{"compound": "tetragonal ordered SrZr₀.₅Ti₀.₅O₃", "space_group": "P4/mmm", "method": "r²SCAN", "onset of strong absorption (10 per μm) [eV]": 3.579, "reflectance at 589 nm [%]": 15.56, "refractive index at 589 nm": 2.303, "extinction coefficient at 589 nm": 0.000, "refractive index at 193 nm": 2.346, "extinction coefficient at 193 nm": 0.832}
{"compound": "TlZnI3", "space_group": "C2/m", "method": "HSEsol", "onset of strong absorption (10 per μm) [eV]": 3.887, "reflectance at 589 nm [%]": 15.91, "refractive index at 589 nm": 2.327, "extinction coefficient at 589 nm": 0.000, "refractive index at 193 nm": 1.645, "extinction coefficient at 193 nm": 1.536}
{"compound": "monoclinic K₂Ti₂O₅", "space_group": "C2/m", "method": "SCAN+rVV10", "onset of strong absorption (10 per μm) [eV]": 4.293, "reflectance at 589 nm [%]": 10.85, "refractive index at 589 nm": 1.982, "extinction coefficient at 589 nm": 0.000, "refractive index at 193 nm": 2.071, "extinction coefficient at 193 nm": 1.031}
{"compound": "trigonal ordered Mg₂Zn₀.₅Hg₀.₅As₂", "space_group": "P3m1", "system": "-1.5% strain applied along the [0001] axis", "method": "r²SCAN", "onset of strong absorption (10 per μm) [eV]": 1.740, "reflectance at 589 nm [%]": 41.41, "refractive index at 589 nm": 4.276, "extinction coefficient at 589 nm": 1.165, "refractive index at 193 nm": 1.142, "extinction coefficient at 193 nm": 2.565}
{"compound": "tetragonal Sr₂Ca₂AsBiO", "space_group": "I4mm", "system": "under biaxial strain of -3% in the (110) plane", "method": "GGA-PBEsol", "onset of strong absorption (10 per μm) [eV]": 1.915, "reflectance at 589 nm [%]": 35.98, "refractive index at 589 nm": 3.825, "refractive index at 193 nm": 1.231, "extinction coefficient at 193 nm": 1.823}
{"compound": "trigonal BaCo₂F₆", "space_group": "P3̄1m", "method": "HSE12", "remark": "doubtful: the run may have ended in a false, metastable or unconverged electronic or spin state", "onset of strong absorption (10 per μm) [eV]": 7.268, "reflectance at 589 nm [%]": 3.825, "refractive index at 589 nm": 1.486, "extinction coefficient at 589 nm": 0.000, "refractive index at 193 nm": 1.613, "extinction coefficient at 193 nm": 0.007}
{"compound": "rhombohedral MgGa₂SnO₆", "space_group": "R3", "method": "r²SCAN", "onset of strong absorption (10 per μm) [eV]": 4.453, "reflectance at 589 nm [%]": 10.70, "refractive index at 589 nm": 1.972, "extinction coefficient at 589 nm": 0.000, "refractive index at 193 nm": 2.174, "extinction coefficient at 193 nm": 0.427}
{"compound": "trigonal BiSeBr", "space_group": "P3m1", "method": "r2SCAN+D3(BJ)", "onset of strong absorption (10 per μm) [eV]": 2.581, "reflectance at 589 nm [%]": 31.47, "refractive index at 589 nm": 3.547, "extinction coefficient at 589 nm": 0.170, "refractive index at 193 nm": 0.616, "extinction coefficient at 193 nm": 1.681}
{"compound": "monoclinic CaNbVO₆", "space_group": "Cm", "system": "applied [010]–[100] shear of +4.5%", "method": "Hartree-Fock", "onset of strong absorption (10 per μm) [eV]": 12.51, "reflectance at 589 nm [%]": 6.277, "refractive index at 589 nm": 1.669, "extinction coefficient at 589 nm": 0.000, "refractive index at 193 nm": 1.741, "extinction coefficient at 193 nm": 0.000}
{"compound": "trigonal Zr₂PtS₆", "space_group": "P3̄1m", "system": "under biaxial strain of +1% in the (0001) plane", "method": "HSE06+D3", "onset of strong absorption (10 per μm) [eV]": 2.370, "reflectance at 589 nm [%]": 30.77, "refractive index at 589 nm": 3.491, "extinction coefficient at 589 nm": 0.008, "refractive index at 193 nm": 1.998, "extinction coefficient at 193 nm": 1.762}
{"compound": "monoclinic ordered Mg₀.₅Hg₀.₂₅Zn₀.₂₅S", "space_group": "Cm", "system": "under biaxial strain of -3% in the (010) plane", "method": "r²SCAN", "onset of strong absorption (10 per μm) [eV]": 2.861, "reflectance at 589 nm [%]": 20.49, "refractive index at 589 nm": 2.635, "extinction coefficient at 589 nm": 0.203, "refractive index at 193 nm": 2.746, "extinction coefficient at 193 nm": 1.495}
{"compound": "triclinic ZnGa₂S₂TeSe", "space_group": "P1", "method": "HSE", "onset of strong absorption (10 per μm) [eV]": 3.362, "reflectance at 589 nm [%]": 20.50, "refractive index at 589 nm": 2.655, "extinction coefficient at 589 nm": 0.000, "refractive index at 193 nm": 2.591, "extinction coefficient at 193 nm": 1.917}
{"compound": "cubic Sr₂SnPtO₆", "space_group": "Fm3̄m", "method": "r²SCAN", "onset of strong absorption (10 per μm) [eV]": 2.933, "reflectance at 589 nm [%]": 17.40, "extinction coefficient at 589 nm": 0.096, "refractive index at 193 nm": 1.701, "extinction coefficient at 193 nm": 0.908}
{"compound": "Ga5H9", "space_group": "I4mm", "system": "at 0.5 GPa", "method": "r2SCAN+D3(BJ)", "onset of strong absorption (10 per μm) [eV]": 3.133, "reflectance at 589 nm [%]": 16.33, "refractive index at 589 nm": 2.357, "extinction coefficient at 589 nm": 0.000, "refractive index at 193 nm": 1.541, "extinction coefficient at 193 nm": 1.401}
{"compound": "triclinic ZnAl₂S₂TeSe", "space_group": "P1", "system": "constrained to the ZnGa₂S₂TeSe lattice", "method": "HSE", "onset of strong absorption (10 per μm) [eV]": 3.997, "reflectance at 589 nm [%]": 17.52, "refractive index at 589 nm": 2.440, "extinction coefficient at 589 nm": 0.000, "refractive index at 193 nm": 2.748, "extinction coefficient at 193 nm": 1.749}
{"compound": "tetragonal AgAlTiSe₄", "space_group": "I4̄", "method": "GGA-PBEsol", "onset of strong absorption (10 per μm) [eV]": 1.585, "reflectance at 589 nm [%]": 35.27, "refractive index at 589 nm": 3.432, "extinction coefficient at 589 nm": 1.251, "refractive index at 193 nm": 1.779, "extinction coefficient at 193 nm": 1.683}
{"compound": "La2AlInO6", "space_group": "R-3", "method": "MS2", "onset of strong absorption (10 per μm) [eV]": 5.081, "reflectance at 589 nm [%]": 13.86, "refractive index at 589 nm": 2.186, "extinction coefficient at 589 nm": 0.000, "refractive index at 193 nm": 2.408, "extinction coefficient at 193 nm": 1.059}
{"compound": "cubic Ag₃PO₄", "space_group": "P4̄3n", "system": "+1.6% strain applied along the [001] axis", "method": "sX-LDA", "onset of strong absorption (10 per μm) [eV]": 4.936, "reflectance at 589 nm [%]": 10.18, "refractive index at 589 nm": 1.937, "extinction coefficient at 589 nm": 0.022, "refractive index at 193 nm": 2.319, "extinction coefficient at 193 nm": 0.493, "experiment": "unstrained Ag3PO4 (cubic H2_1, P-43n): refractive index 1.975 (at 589 nm)"}
{"compound": "monoclinic Na₂ScBiSe₂S₂", "space_group": "P2/m", "system": "+1.5% biaxial (001) strain at constant perpendicular cell length", "method": "r²SCAN", "onset of strong absorption (10 per μm) [eV]": 2.635, "reflectance at 589 nm [%]": 27.67, "refractive index at 589 nm": 3.220, "extinction coefficient at 589 nm": 0.001, "refractive index at 193 nm": 0.808, "extinction coefficient at 193 nm": 1.448}
{"compound": "pyrochlore Bi₂Sn₂O₇", "space_group": "Fd3̄m", "system": "-2% strain applied along the [110] axis", "method": "HSE", "onset of strong absorption (10 per μm) [eV]": 4.745, "reflectance at 589 nm [%]": 15.26, "refractive index at 589 nm": 2.282, "extinction coefficient at 589 nm": 0.000, "refractive index at 193 nm": 2.751, "extinction coefficient at 193 nm": 1.397}
{"compound": "rhombohedral Lu₂S₃", "space_group": "R3̄m", "method": "PBE0", "onset of strong absorption (10 per μm) [eV]": 4.457, "reflectance at 589 nm [%]": 16.11, "refractive index at 589 nm": 2.341, "extinction coefficient at 589 nm": 0.000, "refractive index at 193 nm": 2.929, "extinction coefficient at 193 nm": 1.667}
{"compound": "monoclinic AgGaOS", "space_group": "P2₁/c", "method": "GW (G₀W₀@r2SCAN)", "onset of strong absorption (10 per μm) [eV]": 3.711, "reflectance at 589 nm [%]": 18.25, "refractive index at 589 nm": 2.492, "extinction coefficient at 589 nm": 0.014, "refractive index at 193 nm": 2.402, "extinction coefficient at 193 nm": 1.506}
{"compound": "Cd4Hf3SnO12", "space_group": "P-1", "system": "-1.5% uniaxial strain along [001]", "method": "HSE", "onset of strong absorption (10 per μm) [eV]": 5.041, "reflectance at 589 nm [%]": 11.91, "refractive index at 589 nm": 2.054, "extinction coefficient at 589 nm": 0.000, "refractive index at 193 nm": 2.554, "extinction coefficient at 193 nm": 0.431}
{"compound": "chalcopyrite CuGaSe₂", "space_group": "I4̄2d", "system": "under biaxial strain of -0.8% in the (110) plane", "method": "r²SCAN", "onset of strong absorption (10 per μm) [eV]": 1.890, "reflectance at 589 nm [%]": 34.67, "refractive index at 589 nm": 3.594, "extinction coefficient at 589 nm": 0.949, "refractive index at 193 nm": 2.071, "extinction coefficient at 193 nm": 2.016, "experiment": "unstrained CuGaSe2 (chalcopyrite, I-42d): refractive index 2.8"}